Computed values

We ran r2SCAN on Zn4MnSe5 (space group R3m) and found that its electron density-of-states effective mass is 0.16 m_e, its NC (300 K) is 1.6e+18 per cm³, its energy distance to the next-lowest conduction band with the same spin orientation is 0.52 eV, its mh is 3.8 m_e, its hole density-of-states effective mass is 5.3 m_e and its effective valence band density of states (300 K) is 3.1e+20 per cm³.
We ran r²SCAN+rVV10 on AgBi2Cl8 (space group P-1) and found that its stiffness coefficient c24 is 2.8 GPa, its stiffness coefficient c25 is 2.7 GPa, its stiffness coefficient c26 is -0.9 GPa, its stiffness coefficient c34 is -1.1 GPa, its stiffness coefficient c35 is 7.4 GPa and its stiffness coefficient c36 is 0.5 GPa.
When Li2Se2O7 (space group Pnma) is calculated with r2SCAN, the average volume of lithium atoms by Bader partitioning is 3.2 Å3, the average volume of selenium atoms by Bader partitioning is 8.5 Å3 and the average volume of oxygen atoms by Bader partitioning is 17.6 Å3.
We ran r²SCAN+U on Ba2SrPuO6 (space group P2_1/c) and found that its absolute value of the spin moment μS at the Pu site (SOC included) is 1.94 μ_B.
When Mo2AlC MAX phase is calculated with r2SCAN, the main component Vzz of the EFG tensor at Mo is 1.63 ×10²¹ V/m², the η of the EFG at Mo is 0.00, the abs(CQ) for Mo is 0.867 MHz, the highest zero-field quadrupole resonance frequency of the Mo nuclei is 0.260 MHz, the main component Vzz of the EFG tensor at Al is -3.99 ×10²¹ V/m² and the η of the EFG at Al is 0.00.
When La6Co2Al (space group Immm) is calculated with r2SCAN, the electron occupation of the 5d subshell per lanthanum atom is 2.3, the DOS-weighted average of E − EF over occupied La 5d states is -1.39 eV, the electron occupation of the 4f subshell per lanthanum atom is 0.2, the DOS-weighted average of E − EF over occupied La 4f states is -1.16 eV, the electron occupation of the 3d subshell per cobalt atom is 7.9 and the DOS-weighted average of E − EF over occupied Co 3d states is -1.57 eV.
When HfZr2Ir (space group I-42m) is calculated with r2SCAN, the ρλ figure of merit along the worst transport axis is 26.8 ×10⁻¹⁶ Ω m² and the transport spin polarisation is 2 %.
We ran r2SCAN on La6NiRuIn2 (space group R-3) and found that its shortest La–Ni distance is 2.75 angstrom, its shortest La–Ru distance is 2.75 angstrom and its shortest La–In distance is 3.39 angstrom.
When AuSb2F12 (space group P-1) is calculated with r²SCAN+rVV10 shifted to the HSE06 gap, the energy at which direct absorption first reaches 1 per micrometre is 3.23 eV, the computed E_onset − Eg is 0.02 eV, the energy at which direct absorption first reaches 10 per micrometre is 6.32 eV, the coefficient of direct absorption for 589 nm light is 0.00 per μm and the limiting efficiency of a 0.5-micrometre-thick solar cell based on the direct absorption spectrum is 0.9 %.
When Sc4GaGeN (space group Cmcm) is calculated with r2SCAN, the electron occupation of the 3d subshell per scandium atom is 1.7, the DOS-weighted average of E − EF over occupied Sc 3d states is -2.43 eV, the electron occupation of the 4s subshell per gallium atom is 1.3, the DOS-weighted average of E − EF over occupied Ga 4s states is -6.45 eV, the electron occupation of the 4p subshell per gallium atom is 2.8 and the DOS-weighted average of E − EF over occupied Ga 4p states is -1.64 eV.
When Rb2Ag(BF4)F2 (space group P1) is calculated with r2SCAN, the conduction-band effective mass at 3° from the normal to the (001) plane is 0.70 m_e, the me* at 12° from b is 0.79 m_e and the electron effective mass me* at 13° from a is 0.80 m_e.
We ran r2SCAN on Sr3CrN4 (space group Pmn2_1) and found that its dE_g/dP is 10.9 meV/GPa, its computed slope of Eg versus the natural logarithm of volume is -0.85 eV, its computed slope of the minimum direct gap vs. ln(V/V0) is -1.11 eV and its bulk modulus B is 78.2 GPa.